Calculated properties

rhombohedral Au₉In₃Bi₂Sb (No. 146)
functional: DFT-PBEsol
calculated Eg: 0.0 eV

monoclinic Sr₃Li₄Si₂ (No. 12)
functional: DFT-PBEsol
heat of formation: -0.2 eV/atom

NbCo3 (I4/mmm), at 4.5 GPa
functional: DFT-PBEsol
electronic density of states near the Fermi level (within about 0.2 eV): 1.124 states/eV per atom
Fermi-surface average of vF: 2.412 10⁵ m/s
DOS spin polarization near EF: -20.02 %
largest on-site spin moment: 0.819 Bohr magnetons
E_MCA (positive: easy axis, negative: easy plane): 0.035 meV atom⁻¹
MCA energy density (+ easy axis, − easy plane): 0.490 MJ/m³

orthorhombic Cu₄CdHgBr₈ (No. 38)
functional: DFT-HSE06
calculated Eg: 1.9 eV

rhombohedral Ba₂IrAu (No. 160)
functional: DFT-r2SCAN
volume: 39 A^3/atom

hexagonal Pt₂Si₃ (No. 194), (10-10) plane strained biaxially by +3%
functional: SevenNet-l3i5 (machine-learned potential)
volume: 16 A^3/atom

orthorhombic Ag₃GeS₄ (No. 31)
functional: PET-MAD-S 1.6 (machine-learned potential)
remark: without LO-TO splitting
highest Γ-point phonon frequency: 341 cm^-1

monoclinic Pd₅AuAgIn₅ (No. 8), (100) plane strained biaxially by -1%
functional: DFT-r2SCAN
a: 9.719 Å
cell length b: 5.588 Å
c-axis lattice parameter: 8.979 Å
volumetric mass density: 9.609 g/cc
average nearest-neighbour interatomic distance: 2.742 Å
distance from palladium to the closest atom in its first coordination shell: 2.710 Å

orthorhombic C₃H₃BrO₂ (No. 36), pressurized to 3 GPa
functional: HSE06+BSE
median energy of optical transitions: 7.816 eV

Ti6In2N (P-3m1)
functional: DFT-HSE06
electronic density of states near the Fermi level (within about 0.2 eV): 0.816 states/eV per atom

Sr2BiTaO6 (Fm-3m)
functional: DFT-r2SCAN
reciprocal of the direction-averaged inverse hole effective mass: 0.347 m₀

tetragonal TiNi₅Cu₂ (No. 139), (001) plane strained biaxially by +0.8%
functional: DFT-HSE06
electronic density of states near the Fermi level (within about 0.2 eV): 0.210 states/eV per atom
E(ε) − E(0): 0.615 meV atom⁻¹
mean in-plane stress (negative in compression): 1.133 GPa

orthorhombic C₂Si₃ (No. 74), pressurized to 4.5 GPa
functional: MEAM (force field)
remark: doubtful: it relaxed to a cell whose proportions differ from the given one's by over 8%
volume: 12 A^3/atom

monoclinic NbFe₂Co₈ (No. 12)
functional: PET-OMat-S (machine-learned potential)
bulk modulus: 175 GPa

Ti6C3S2 (C2/m), +2% biaxial strain in the (100) plane, other dimensions held
functional: DFT-HSE06
calculated Eg: 0.0 eV

Zr3W2 (I4/mmm), +1.6% uniaxial strain along [001]
functional: OFR2
volume: 19 A^3/atom

rhombohedral Ti₂FeN (No. 166)
functional: r2SCAN+rVV10
net spin moment: 0.3 μ_B/atom

tetragonal CdZn₄Se₅ (No. 139)
functional: PET-OMat-S (machine-learned potential)
heat of formation: -0.4 eV/atom

triclinic C₈H₈Fe₂N₈O₄S₂ (No. 2), pressurized to 0.5 GPa
functional: r2SCAN+D3(BJ)
remark: doubtful
cell length b: 7.384 Å
c-axis lattice parameter: 8.560 Å

MgSc2Ir (P4/mmm), +1% biaxial strain in the (110) plane, other dimensions held
functional: DFT-r2SCAN
average nearest-neighbour interatomic distance: 2.869 Å
distance from iridium to the closest atom in its first coordination shell: 2.774 Å
longest Ir–X distance (X = first-shell neighbor): 2.792 Å

tetragonal Lu₂GeTe (No. 122), fixed In₂GeTe cell
functional: DFT-HSE06
calculated minimum direct band gap: 0.787 eV

orthorhombic Zr₃NbCN₃ (No. 38)
functional: DFT-HSE06
heat of formation: -1.5 eV/atom

tetragonal BeAg₂SnSe₄ (No. 82)
functional: DFT-r2SCAN
electron effective mass m*: 0.12 m₀

tetragonal Pb₅SnSe₃S₃ (No. 123)
functional: DFT-PBEsol
heat of formation: -0.5 eV/atom

orthorhombic Sn₇C (No. 25)
functional: DFT-HSE06
calculated Eg: 0.0 eV

triclinic C₆F₈O₄ (No. 2), pressurized to 3 GPa
functional: PBEsol+D3
volume: 10 A^3/atom

Ba4Pt2AuZn (P-6m2)
functional: DFT-r2SCAN
calculated Eg: 0.0 eV

monoclinic NaTaI₆ (No. 12), (010) plane strained biaxially by +1%
functional: HSE06+D3
calculated minimum direct band gap: 1.831 eV
E(ε) − E(0): 0.481 meV atom⁻¹
mean in-plane stress (negative in compression): 0.208 GPa

monoclinic VCuTe₂ (No. 11), up-down-up-down spin configuration
functional: DFT-r2SCAN
calculated Eg: 0.0 eV

cubic TiPt₄Cu (No. 216)
functional: r2SCAN-L
volume: 17 A^3/atom

CrIn12 (Im-3)
functional: PBEsol+SOC
remark: not the ground state
net spin moment: 0.3 μ_B/atom

orthorhombic CO₂ (carbon dioxide) (No. 60)
functional: HSE06+D3
calculated minimum direct band gap: 8.336 eV